Computed values

[r2SCAN+rVV10] NaSrIn3P4 [P-43m]: hole mass (harmonic mean over directions) = 0.266 m_e